Relaxed structures from a DFT study of these cases:
- RuO4 adsorbed on a full inhibitor layer of methanethiol (bound by MeSH → CH3S* + ½ H2; 6.2 per nm²) on bare TiN(100)
- the reaction RuO4 → RuO3* + O* at a full inhibitor layer of methanethiol (bound by MeSH → CH3S* + ½ H2; 6.2 per nm²) on bare TiN(100)
- the reaction RuO4 → RuO3* + O* at a full inhibitor layer of methanethiol (bound by MeSH → CH3S* + ½ H2; 6.2 per nm²), less one molecule per cell, on bare TiN(100)
- the reaction [CH2S]H* + RuO4 → [CH2S]ORuO2(OH)* at a full inhibitor layer of methanethiol (bound by MeSH → CH3S* + ½ H2; 6.2 per nm²), less one molecule per cell, on bare TiN(100)

They can include metastable forms and reference structures, such as a clean host or a free molecule. Learned potentials proposed many of the starting structures, and made any amorphous part.

A slab (C10H30N80O4RuS10Ti80), relaxed in r2SCAN+rVV10 with the first 80 atoms held:
215
Lattice="13.3585 0 0 0 13.3585 0 0 0 27.5" pbc="T T F"
N 0 0 6
N 6.679 0 6
Ti 4.676 0.668 6
Ti 11.355 0.668 6
N 2.672 1.336 6
N 9.351 1.336 6
Ti 0.668 2.004 6
Ti 7.347 2.004 6
N 5.343 2.672 6
N 12.023 2.672 6
Ti 3.34 3.34 6
Ti 10.019 3.34 6
N 1.336 4.008 6
N 8.015 4.008 6
Ti 6.011 4.676 6
Ti 12.691 4.676 6
N 4.008 5.343 6
N 10.687 5.343 6
Ti 2.004 6.011 6
Ti 8.683 6.011 6
N 0 6.679 6
N 6.679 6.679 6
Ti 4.676 7.347 6
Ti 11.355 7.347 6
N 2.672 8.015 6
N 9.351 8.015 6
Ti 0.668 8.683 6
Ti 7.347 8.683 6
N 5.343 9.351 6
N 12.023 9.351 6
Ti 3.34 10.019 6
Ti 10.019 10.019 6
N 1.336 10.687 6
N 8.015 10.687 6
Ti 6.011 11.355 6
Ti 12.691 11.355 6
N 4.008 12.023 6
N 10.687 12.023 6
Ti 2.004 12.691 6
Ti 8.683 12.691 6
Ti 0 0 8.112
Ti 6.679 0 8.112
N 4.676 0.668 8.112
N 11.355 0.668 8.112
Ti 2.672 1.336 8.112
Ti 9.351 1.336 8.112
N 0.668 2.004 8.112
N 7.347 2.004 8.112
Ti 5.343 2.672 8.112
Ti 12.023 2.672 8.112
N 3.34 3.34 8.112
N 10.019 3.34 8.112
Ti 1.336 4.008 8.112
Ti 8.015 4.008 8.112
N 6.011 4.676 8.112
N 12.691 4.676 8.112
Ti 4.008 5.343 8.112
Ti 10.687 5.343 8.112
N 2.004 6.011 8.112
N 8.683 6.011 8.112
Ti 0 6.679 8.112
Ti 6.679 6.679 8.112
N 4.676 7.347 8.112
N 11.355 7.347 8.112
Ti 2.672 8.015 8.112
Ti 9.351 8.015 8.112
N 0.668 8.683 8.112
N 7.347 8.683 8.112
Ti 5.343 9.351 8.112
Ti 12.023 9.351 8.112
N 3.34 10.019 8.112
N 10.019 10.019 8.112
Ti 1.336 10.687 8.112
Ti 8.015 10.687 8.112
N 6.011 11.355 8.112
N 12.691 11.355 8.112
Ti 4.008 12.023 8.112
Ti 10.687 12.023 8.112
N 2.004 12.691 8.112
N 8.683 12.691 8.112
Ti 4.635 0.713 10.22
N 9.352 1.335 10.222
Ti 7.398 2.042 10.228
N 5.352 2.684 10.25
N 12.02 2.652 10.236
Ti 3.328 3.329 10.238
Ti 5.995 4.672 10.207
Ti 1.986 6.006 10.235
Ti 8.705 5.952 10.238
N 6.681 6.693 10.24
Ti 11.362 7.303 10.187
Ti 4.63 7.387 10.232
N 9.353 8.011 10.23
Ti 0.723 8.66 10.223
Ti 7.355 8.736 10.188
N 12.024 9.338 10.237
Ti 3.355 10.027 10.234
Ti 9.994 10.069 10.219
Ti 6.028 11.357 10.23
Ti 12.682 11.364 10.207
Ti 2.009 12.696 10.244
Ti 8.719 12.674 10.233
N 6.682 0.018 10.251
Ti 11.321 0.672 10.26
N 2.66 1.335 10.28
Ti 0.664 1.971 10.252
Ti 10.032 3.33 10.276
N 1.33 3.99 10.277
N 8.016 4.012 10.293
Ti 12.669 4.626 10.259
N 10.692 5.325 10.296
N 3.998 5.356 10.263
N 13.352 6.656 10.259
N 2.674 8.015 10.288
N 5.353 9.367 10.251
N 1.344 10.679 10.266
N 8.016 10.706 10.275
N 4.013 12.04 10.268
N 10.69 12.022 10.278
N 13.347 13.346 10.263
Ti 6.685 0.019 12.211
N 10.02 3.333 12.247
N 5.992 4.763 12.244
Ti 6.679 6.691 12.201
N 11.309 7.373 12.209
Ti 9.348 8.014 12.193
N 7.397 8.668 12.221
Ti 12.029 9.338 12.2
N 12.699 11.269 12.222
N 11.331 0.638 12.267
N 4.712 0.73 12.266
N 0.632 1.934 12.282
N 7.364 1.985 12.272
N 3.385 3.353 12.317
N 12.703 4.607 12.306
N 1.939 5.993 12.292
N 4.721 7.408 12.304
N 0.641 8.635 12.308
Ti 5.385 9.399 12.347
N 3.412 10.048 12.273
N 10.042 9.983 12.33
N 6.023 11.432 12.323
N 1.959 12.675 12.331
N 8.662 12.706 12.282
Ti 5.343 2.728 12.355
Ti 1.341 3.938 12.374
Ti 3.972 5.397 12.363
N 8.66 6.055 12.366
Ti 13.342 6.674 12.367
Ti 1.384 10.621 12.374
Ti 3.985 12.094 12.366
Ti 13.342 13.291 12.358
Ti 7.967 4.003 12.582
Ti 10.716 5.365 12.554
Ti 2.671 1.337 12.726
Ti 9.34 1.332 12.665
Ti 12.003 2.646 12.708
Ti 2.689 8.01 12.681
Ti 8.018 10.69 12.68
Ti 10.708 11.999 12.684
O 9.43 1.481 14.345
O 11.761 2.687 14.401
S 6.213 3.522 14.533
S 12.16 6.584 14.53
S 6.66 9.549 14.541
S 12.472 12.257 14.536
S 3.744 0.016 14.587
S 1.635 2.625 14.594
S 9.442 4.463 14.636
S 3.194 6.355 14.561
S 2.278 9.664 14.566
S 9.209 11.62 14.648
H 10.292 9.477 15.029
H 5.405 7.205 15.081
H 7.253 1.431 15.174
H 8.503 6.572 15.224
H 3.73 3.621 15.31
H 0.142 8.736 15.253
H 5.728 11.665 15.257
H 1.655 12.377 15.291
H 13.137 4.566 15.419
C 6.554 2.128 15.636
C 13.143 5.617 15.706
H 0.804 6.003 15.701
C 4.539 6.873 15.652
C 9.85 10.257 15.654
C 6.017 10.736 15.748
H 12.518 0.924 15.844
C 2.857 3.194 15.799
C 8.841 5.703 15.793
C 1.022 9.136 15.756
C 2.52 12.807 15.793
H 5.609 1.631 15.854
Ru 10.308 2.742 15.886
C 12.082 13.292 15.973
H 11.001 0.012 16.084
H 9.033 9.828 16.233
H 5.139 10.3 16.227
H 4.818 6.022 16.275
H 4.199 7.7 16.277
H 10.616 10.65 16.323
H 2.202 0.301 16.395
H 3.164 2.345 16.412
H 2.383 3.948 16.428
H 8.009 5.286 16.359
H 1.442 8.366 16.404
H 0.734 10.004 16.352
H 2.984 12.053 16.428
H 9.664 5.978 16.451
H 6.785 10.945 16.493
H 7.013 2.494 16.552
H 12.698 5.704 16.694
O 11.332 3.747 16.832
O 9.242 1.848 16.859
H 12.508 12.815 16.857

A slab (C10H30N80O4RuS10Ti80), relaxed in r2SCAN+rVV10 with the first 80 atoms held:
215
Lattice="13.3585 0 0 0 13.3585 0 0 0 27.5" pbc="T T F"
N 0 0 6
N 6.679 0 6
Ti 4.676 0.668 6
Ti 11.355 0.668 6
N 2.672 1.336 6
N 9.351 1.336 6
Ti 0.668 2.004 6
Ti 7.347 2.004 6
N 5.343 2.672 6
N 12.023 2.672 6
Ti 3.34 3.34 6
Ti 10.019 3.34 6
N 1.336 4.008 6
N 8.015 4.008 6
Ti 6.011 4.676 6
Ti 12.691 4.676 6
N 4.008 5.343 6
N 10.687 5.343 6
Ti 2.004 6.011 6
Ti 8.683 6.011 6
N 0 6.679 6
N 6.679 6.679 6
Ti 4.676 7.347 6
Ti 11.355 7.347 6
N 2.672 8.015 6
N 9.351 8.015 6
Ti 0.668 8.683 6
Ti 7.347 8.683 6
N 5.343 9.351 6
N 12.023 9.351 6
Ti 3.34 10.019 6
Ti 10.019 10.019 6
N 1.336 10.687 6
N 8.015 10.687 6
Ti 6.011 11.355 6
Ti 12.691 11.355 6
N 4.008 12.023 6
N 10.687 12.023 6
Ti 2.004 12.691 6
Ti 8.683 12.691 6
Ti 0 0 8.112
Ti 6.679 0 8.112
N 4.676 0.668 8.112
N 11.355 0.668 8.112
Ti 2.672 1.336 8.112
Ti 9.351 1.336 8.112
N 0.668 2.004 8.112
N 7.347 2.004 8.112
Ti 5.343 2.672 8.112
Ti 12.023 2.672 8.112
N 3.34 3.34 8.112
N 10.019 3.34 8.112
Ti 1.336 4.008 8.112
Ti 8.015 4.008 8.112
N 6.011 4.676 8.112
N 12.691 4.676 8.112
Ti 4.008 5.343 8.112
Ti 10.687 5.343 8.112
N 2.004 6.011 8.112
N 8.683 6.011 8.112
Ti 0 6.679 8.112
Ti 6.679 6.679 8.112
N 4.676 7.347 8.112
N 11.355 7.347 8.112
Ti 2.672 8.015 8.112
Ti 9.351 8.015 8.112
N 0.668 8.683 8.112
N 7.347 8.683 8.112
Ti 5.343 9.351 8.112
Ti 12.023 9.351 8.112
N 3.34 10.019 8.112
N 10.019 10.019 8.112
Ti 1.336 10.687 8.112
Ti 8.015 10.687 8.112
N 6.011 11.355 8.112
N 12.691 11.355 8.112
Ti 4.008 12.023 8.112
Ti 10.687 12.023 8.112
N 2.004 12.691 8.112
N 8.683 12.691 8.112
N 6.681 0.007 10.242
Ti 11.357 0.623 10.191
Ti 4.639 0.687 10.22
N 9.354 1.341 10.227
Ti 0.716 1.969 10.218
Ti 7.344 2.05 10.204
N 12.022 2.664 10.237
Ti 3.349 3.333 10.247
Ti 9.989 3.412 10.192
Ti 6.027 4.709 10.235
Ti 12.683 4.689 10.228
Ti 1.993 6.011 10.228
N 6.675 6.688 10.248
N 9.338 8.018 10.215
Ti 0.712 8.634 10.233
N 12.023 9.334 10.247
Ti 3.344 10.019 10.246
Ti 9.987 10.044 10.246
Ti 12.698 11.359 10.215
N 10.707 12.021 10.243
Ti 8.711 12.636 10.19
Ti 2.009 12.689 10.242
N 0.005 13.347 10.245
N 2.679 1.332 10.285
N 5.35 2.69 10.256
N 1.332 3.995 10.266
N 8.004 4.023 10.269
N 4.001 5.352 10.27
N 10.675 5.351 10.284
Ti 8.676 6.008 10.323
N 13.326 6.673 10.27
Ti 11.264 7.323 10.26
Ti 4.655 7.377 10.258
N 2.675 8.014 10.28
Ti 7.391 8.665 10.283
N 5.358 9.354 10.272
N 1.342 10.672 10.262
N 8.019 10.678 10.268
Ti 6.038 11.329 10.251
N 4.019 12.024 10.275
Ti 9.35 1.332 12.188
Ti 12.01 2.674 12.192
N 10.027 3.317 12.224
Ti 12.015 9.362 12.202
N 10.163 10.137 12.238
N 8.694 12.743 12.193
Ti 6.692 13.344 12.209
N 4.73 0.715 12.274
N 11.323 0.702 12.263
N 0.631 1.952 12.263
N 7.402 1.98 12.275
N 3.387 3.347 12.33
N 12.673 4.6 12.301
N 5.989 4.722 12.254
N 8.669 5.939 12.3
N 1.924 5.989 12.266
N 4.652 7.385 12.298
N 11.241 7.407 12.304
N 0.628 8.62 12.297
N 7.326 8.636 12.262
N 3.397 10.033 12.308
N 12.717 11.296 12.275
N 6.046 11.404 12.348
N 1.968 12.675 12.331
Ti 0.004 13.318 12.338
Ti 5.37 2.7 12.354
Ti 1.356 3.919 12.365
Ti 3.935 5.398 12.366
Ti 13.329 6.62 12.368
Ti 5.356 9.391 12.37
Ti 1.388 10.634 12.362
Ti 3.995 12.087 12.378
Ti 6.629 6.647 12.595
Ti 2.691 1.324 12.701
Ti 8.025 3.963 12.704
Ti 10.66 5.346 12.717
Ti 2.64 8.007 12.724
Ti 10.752 12.111 12.692
Ti 8.171 10.713 12.784
Ti 9.253 8.112 13.026
O 8.75 9.627 14.073
O 6.621 6.598 14.357
S 1.631 2.604 14.582
S 6.335 3.411 14.572
S 9.659 3.978 14.614
S 2.938 6.292 14.573
S 12.098 6.367 14.566
O 9.097 7.339 14.629
S 2.103 9.668 14.581
S 9.136 12.297 14.603
S 12.422 12.638 14.577
S 3.761 13.353 14.611
H 7.441 1.272 14.902
H 11.382 1.454 14.856
S 6.179 9.582 14.931
H 13.213 8.851 14.996
H 12.884 4.16 15.196
H 3.725 3.604 15.271
H 1.612 12.441 15.253
C 11.916 0.752 15.503
C 6.887 1.977 15.527
H 4.78 7.435 15.628
C 0.701 9.167 15.607
C 12.787 5.126 15.689
Ru 7.465 7.705 15.654
C 2.864 3.172 15.778
H 9.952 10.402 15.831
C 2.477 12.836 15.781
H 12.811 1.237 15.893
H 6.014 1.473 15.941
H 0.418 5.457 16.009
C 4.024 6.726 15.951
H 4.695 11.041 16.019
C 9.612 11.4 16.103
C 9.182 4.788 16.165
H 8.107 4.974 16.162
H 0.99 8.328 16.242
H 0.406 10.019 16.221
H 11.251 0.476 16.32
H 7.543 2.312 16.331
H 9.718 5.73 16.26
H 4.521 5.821 16.301
C 5.067 10.052 16.285
H 2.173 0.346 16.365
H 3.192 2.321 16.376
H 2.406 3.923 16.421
H 4.23 9.373 16.414
H 2.873 12.068 16.444
H 12.127 5.032 16.551
H 10.394 11.938 16.635
H 8.726 11.312 16.731
H 3.421 7.152 16.755
H 9.437 4.119 16.987
H 5.663 10.116 17.194
O 7.51 7.597 17.309

A slab (C10H30N80O4RuS10Ti80), relaxed in r2SCAN+rVV10 with the first 80 atoms held:
215
Lattice="13.3585 0 0 0 13.3585 0 0 0 27.5" pbc="T T F"
N 0 0 6
N 6.679 0 6
Ti 4.676 0.668 6
Ti 11.355 0.668 6
N 2.672 1.336 6
N 9.351 1.336 6
Ti 0.668 2.004 6
Ti 7.347 2.004 6
N 5.343 2.672 6
N 12.023 2.672 6
Ti 3.34 3.34 6
Ti 10.019 3.34 6
N 1.336 4.008 6
N 8.015 4.008 6
Ti 6.011 4.676 6
Ti 12.691 4.676 6
N 4.008 5.343 6
N 10.687 5.343 6
Ti 2.004 6.011 6
Ti 8.683 6.011 6
N 0 6.679 6
N 6.679 6.679 6
Ti 4.676 7.347 6
Ti 11.355 7.347 6
N 2.672 8.015 6
N 9.351 8.015 6
Ti 0.668 8.683 6
Ti 7.347 8.683 6
N 5.343 9.351 6
N 12.023 9.351 6
Ti 3.34 10.019 6
Ti 10.019 10.019 6
N 1.336 10.687 6
N 8.015 10.687 6
Ti 6.011 11.355 6
Ti 12.691 11.355 6
N 4.008 12.023 6
N 10.687 12.023 6
Ti 2.004 12.691 6
Ti 8.683 12.691 6
Ti 0 0 8.112
Ti 6.679 0 8.112
N 4.676 0.668 8.112
N 11.355 0.668 8.112
Ti 2.672 1.336 8.112
Ti 9.351 1.336 8.112
N 0.668 2.004 8.112
N 7.347 2.004 8.112
Ti 5.343 2.672 8.112
Ti 12.023 2.672 8.112
N 3.34 3.34 8.112
N 10.019 3.34 8.112
Ti 1.336 4.008 8.112
Ti 8.015 4.008 8.112
N 6.011 4.676 8.112
N 12.691 4.676 8.112
Ti 4.008 5.343 8.112
Ti 10.687 5.343 8.112
N 2.004 6.011 8.112
N 8.683 6.011 8.112
Ti 0 6.679 8.112
Ti 6.679 6.679 8.112
N 4.676 7.347 8.112
N 11.355 7.347 8.112
Ti 2.672 8.015 8.112
Ti 9.351 8.015 8.112
N 0.668 8.683 8.112
N 7.347 8.683 8.112
Ti 5.343 9.351 8.112
Ti 12.023 9.351 8.112
N 3.34 10.019 8.112
N 10.019 10.019 8.112
Ti 1.336 10.687 8.112
Ti 8.015 10.687 8.112
N 6.011 11.355 8.112
N 12.691 11.355 8.112
Ti 4.008 12.023 8.112
Ti 10.687 12.023 8.112
N 2.004 12.691 8.112
N 8.683 12.691 8.112
Ti 4.635 0.713 10.22
N 9.352 1.335 10.222
Ti 7.398 2.042 10.228
N 5.352 2.684 10.249
N 12.02 2.651 10.236
Ti 3.328 3.329 10.238
Ti 5.995 4.672 10.208
Ti 1.986 6.006 10.235
Ti 8.705 5.951 10.238
N 6.681 6.692 10.24
Ti 11.362 7.303 10.187
Ti 4.63 7.387 10.232
N 9.352 8.011 10.23
Ti 0.723 8.66 10.223
Ti 7.355 8.735 10.188
N 12.024 9.338 10.237
Ti 3.355 10.027 10.234
Ti 9.994 10.069 10.218
Ti 6.028 11.356 10.23
Ti 12.682 11.364 10.206
Ti 2.009 12.696 10.244
Ti 8.719 12.674 10.233
N 6.681 0.018 10.251
Ti 11.321 0.672 10.26
N 2.66 1.335 10.28
Ti 0.664 1.972 10.252
Ti 10.032 3.33 10.276
N 1.33 3.99 10.277
N 8.016 4.012 10.293
Ti 12.668 4.626 10.26
N 10.692 5.325 10.296
N 3.998 5.356 10.263
N 13.352 6.656 10.259
N 2.674 8.015 10.288
N 5.353 9.367 10.251
N 1.344 10.679 10.266
N 8.016 10.706 10.275
N 4.013 12.04 10.268
N 10.69 12.022 10.278
N 13.347 13.346 10.263
Ti 6.685 0.019 12.211
N 10.019 3.333 12.247
N 5.992 4.763 12.244
Ti 6.678 6.69 12.201
N 11.308 7.373 12.209
Ti 9.348 8.014 12.193
N 7.397 8.669 12.221
Ti 12.029 9.338 12.199
N 12.698 11.27 12.222
N 11.331 0.638 12.267
N 4.712 0.73 12.266
N 0.632 1.934 12.282
N 7.364 1.985 12.272
N 3.385 3.353 12.317
N 12.703 4.607 12.306
N 1.938 5.993 12.292
N 4.72 7.408 12.305
N 0.64 8.635 12.308
Ti 5.385 9.399 12.346
N 3.412 10.048 12.273
N 10.042 9.983 12.33
N 6.023 11.432 12.323
N 1.959 12.675 12.331
N 8.662 12.706 12.282
Ti 5.343 2.728 12.354
Ti 1.341 3.938 12.374
Ti 3.971 5.397 12.363
N 8.66 6.055 12.367
Ti 13.342 6.673 12.367
Ti 1.383 10.621 12.374
Ti 3.984 12.094 12.366
Ti 13.343 13.291 12.358
Ti 7.968 4.003 12.585
Ti 10.716 5.365 12.557
Ti 2.671 1.338 12.726
Ti 9.339 1.332 12.663
Ti 12.003 2.645 12.707
Ti 2.688 8.01 12.681
Ti 8.02 10.69 12.68
Ti 10.709 12 12.684
O 9.429 1.48 14.344
O 11.761 2.682 14.4
S 6.212 3.524 14.533
S 12.156 6.584 14.529
S 6.663 9.548 14.54
S 12.474 12.257 14.536
S 3.745 0.016 14.587
S 1.634 2.625 14.594
S 9.443 4.457 14.637
S 3.188 6.353 14.561
S 2.279 9.664 14.566
S 9.21 11.621 14.649
H 10.299 9.48 15.029
H 5.368 7.272 15.093
H 7.252 1.432 15.175
H 8.514 6.569 15.231
H 3.729 3.622 15.308
H 0.146 8.729 15.25
H 5.721 11.657 15.26
H 1.658 12.373 15.292
H 13.131 4.565 15.418
C 6.555 2.132 15.638
C 13.136 5.615 15.707
H 0.796 6.002 15.705
C 4.527 6.871 15.659
C 9.853 10.258 15.655
H 12.508 0.93 15.837
C 2.857 3.193 15.799
C 8.843 5.696 15.798
C 1.022 9.134 15.755
C 6.017 10.73 15.75
C 2.521 12.807 15.794
H 5.61 1.636 15.86
Ru 10.307 2.729 15.887
C 12.092 13.291 15.977
H 11.011 13.351 16.107
H 4.853 6.001 16.231
H 9.035 9.826 16.231
H 5.144 10.289 16.232
H 4.161 7.647 16.333
H 0.729 10.003 16.347
H 10.615 10.652 16.326
H 2.2 0.302 16.392
H 3.167 2.343 16.409
H 2.384 3.945 16.43
H 8.006 5.281 16.358
H 1.444 8.368 16.406
H 2.987 12.056 16.432
H 9.665 5.962 16.461
H 6.787 10.943 16.492
H 7.016 2.499 16.552
H 12.688 5.701 16.694
O 11.332 3.733 16.833
O 9.247 1.829 16.859
H 12.543 12.824 16.854

A slab (C10H30N80O4RuS10Ti80, net moment 1 μB), relaxed in r2SCAN+rVV10 with the first 80 atoms held:
215
Lattice="13.3585 0 0 0 13.3585 0 0 0 27.5" pbc="T T F"
N 0 0 6
N 6.679 0 6
Ti 4.676 0.668 6
Ti 11.355 0.668 6
N 2.672 1.336 6
N 9.351 1.336 6
Ti 0.668 2.004 6
Ti 7.347 2.004 6
N 5.343 2.672 6
N 12.023 2.672 6
Ti 3.34 3.34 6
Ti 10.019 3.34 6
N 1.336 4.008 6
N 8.015 4.008 6
Ti 6.011 4.676 6
Ti 12.691 4.676 6
N 4.008 5.343 6
N 10.687 5.343 6
Ti 2.004 6.011 6
Ti 8.683 6.011 6
N 0 6.679 6
N 6.679 6.679 6
Ti 4.676 7.347 6
Ti 11.355 7.347 6
N 2.672 8.015 6
N 9.351 8.015 6
Ti 0.668 8.683 6
Ti 7.347 8.683 6
N 5.343 9.351 6
N 12.023 9.351 6
Ti 3.34 10.019 6
Ti 10.019 10.019 6
N 1.336 10.687 6
N 8.015 10.687 6
Ti 6.011 11.355 6
Ti 12.691 11.355 6
N 4.008 12.023 6
N 10.687 12.023 6
Ti 2.004 12.691 6
Ti 8.683 12.691 6
Ti 0 0 8.112
Ti 6.679 0 8.112
N 4.676 0.668 8.112
N 11.355 0.668 8.112
Ti 2.672 1.336 8.112
Ti 9.351 1.336 8.112
N 0.668 2.004 8.112
N 7.347 2.004 8.112
Ti 5.343 2.672 8.112
Ti 12.023 2.672 8.112
N 3.34 3.34 8.112
N 10.019 3.34 8.112
Ti 1.336 4.008 8.112
Ti 8.015 4.008 8.112
N 6.011 4.676 8.112
N 12.691 4.676 8.112
Ti 4.008 5.343 8.112
Ti 10.687 5.343 8.112
N 2.004 6.011 8.112
N 8.683 6.011 8.112
Ti 0 6.679 8.112
Ti 6.679 6.679 8.112
N 4.676 7.347 8.112
N 11.355 7.347 8.112
Ti 2.672 8.015 8.112
Ti 9.351 8.015 8.112
N 0.668 8.683 8.112
N 7.347 8.683 8.112
Ti 5.343 9.351 8.112
Ti 12.023 9.351 8.112
N 3.34 10.019 8.112
N 10.019 10.019 8.112
Ti 1.336 10.687 8.112
Ti 8.015 10.687 8.112
N 6.011 11.355 8.112
N 12.691 11.355 8.112
Ti 4.008 12.023 8.112
Ti 10.687 12.023 8.112
N 2.004 12.691 8.112
N 8.683 12.691 8.112
Ti 4.634 0.713 10.22
N 9.353 1.336 10.221
Ti 7.398 2.043 10.224
N 5.351 2.684 10.25
N 12.02 2.651 10.236
Ti 3.328 3.329 10.239
Ti 5.996 4.672 10.208
Ti 1.985 6.005 10.236
Ti 8.705 5.95 10.233
N 6.681 6.692 10.24
Ti 11.362 7.302 10.187
Ti 4.629 7.387 10.232
N 9.353 8.012 10.23
Ti 0.723 8.66 10.223
Ti 7.355 8.736 10.188
N 12.024 9.338 10.237
Ti 3.355 10.027 10.234
Ti 9.994 10.07 10.217
Ti 6.027 11.356 10.23
Ti 12.682 11.364 10.206
Ti 2.009 12.696 10.245
Ti 8.719 12.674 10.232
N 6.681 0.018 10.25
Ti 11.322 0.674 10.261
N 2.659 1.336 10.28
Ti 0.663 1.972 10.254
Ti 10.033 3.332 10.28
N 1.329 3.99 10.278
N 8.016 4.012 10.291
Ti 12.667 4.624 10.261
N 10.692 5.325 10.295
N 3.998 5.356 10.263
N 13.352 6.656 10.259
N 2.674 8.015 10.289
N 5.353 9.368 10.251
N 1.344 10.679 10.267
N 8.016 10.706 10.274
N 4.013 12.04 10.268
N 10.69 12.023 10.279
N 13.347 13.346 10.265
Ti 6.684 0.018 12.209
N 10.022 3.331 12.249
N 5.994 4.761 12.249
Ti 6.677 6.691 12.2
N 11.308 7.373 12.212
Ti 9.348 8.016 12.191
N 7.397 8.669 12.221
Ti 12.029 9.338 12.199
N 12.698 11.269 12.217
N 11.331 0.64 12.272
N 4.713 0.73 12.264
N 0.631 1.934 12.286
N 7.363 1.987 12.266
N 3.385 3.353 12.319
N 12.699 4.604 12.308
N 1.938 5.992 12.294
N 4.721 7.408 12.304
N 0.64 8.635 12.309
Ti 5.386 9.4 12.347
N 3.412 10.049 12.273
N 10.042 9.984 12.329
N 6.024 11.433 12.321
N 1.96 12.675 12.333
N 8.66 12.704 12.28
Ti 5.346 2.728 12.354
Ti 1.34 3.935 12.375
Ti 3.97 5.396 12.363
N 8.659 6.058 12.352
Ti 13.343 6.674 12.366
Ti 1.383 10.621 12.376
Ti 3.984 12.094 12.367
Ti 13.345 13.292 12.359
Ti 7.967 4.004 12.6
Ti 10.717 5.368 12.574
Ti 2.673 1.338 12.727
Ti 9.335 1.331 12.662
Ti 11.999 2.646 12.728
Ti 2.69 8.01 12.681
Ti 8.021 10.691 12.681
Ti 10.711 12 12.684
O 9.403 1.477 14.337
O 11.75 2.696 14.424
S 6.233 3.516 14.538
S 12.159 6.571 14.53
S 6.663 9.552 14.54
S 12.485 12.24 14.531
S 3.755 0.022 14.587
S 1.64 2.624 14.596
S 9.443 4.472 14.602
S 3.195 6.354 14.562
S 2.28 9.661 14.566
S 9.214 11.622 14.648
H 10.3 9.479 15.027
H 5.4 7.221 15.081
H 7.267 1.415 15.175
H 8.522 6.596 15.187
H 0.145 8.727 15.247
H 3.74 3.617 15.301
H 5.733 11.668 15.259
H 1.671 12.376 15.294
H 13.096 4.533 15.413
C 6.614 2.143 15.657
C 13.133 5.584 15.698
H 0.802 5.946 15.678
C 4.54 6.872 15.652
C 9.856 10.258 15.652
C 6.022 10.739 15.749
H 12.483 0.915 15.829
C 2.867 3.193 15.795
C 8.839 5.717 15.753
C 1.024 9.126 15.754
C 2.534 12.81 15.796
H 5.673 1.675 15.947
Ru 10.299 2.707 15.905
C 12.116 13.26 15.982
H 9.038 9.827 16.229
H 5.146 10.303 16.23
H 11.04 13.281 16.154
H 7.993 5.308 16.303
H 4.831 6.016 16.262
H 4.195 7.687 16.29
H 10.619 10.651 16.323
H 2.213 0.303 16.396
H 3.175 2.345 16.408
H 2.398 3.95 16.424
H 9.656 5.972 16.426
H 1.444 8.352 16.397
H 0.735 9.99 16.353
H 3.001 12.058 16.432
H 7.134 2.523 16.534
H 6.792 10.947 16.492
H 12.702 5.688 16.69
O 11.173 3.856 16.846
H 12.618 12.812 16.841
O 9.42 1.629 16.874
